Calculated properties

Task: estimate the DFT-LDA result for Rb2LiCrH6 (P-3m1) (remark: doubtful: it includes the strain energy of another functional's geometry).
Answer: heat of formation -0.37 eV atom⁻¹

Q: What does SevenNet-l3i5 (machine-learned potential) give for WYN$_{3}$ (P2$_{1}$/m)?
A: The heat of formation is -1.04 eV atom⁻¹.

Q: What does r2SCAN meta-GGA give for Zr$_{4}$N$_{3}$O (Cmmm)?
A: The calculated E$_{g}$ is 0.00 eV.

Task: estimate the BEEF-vdW result for Sc$_{4}$S$_{2}$SeTe$_{3}$ (Imm2).
Answer: DOS within ~0.2 eV of E$_{F}$ 0.506 states/eV per atom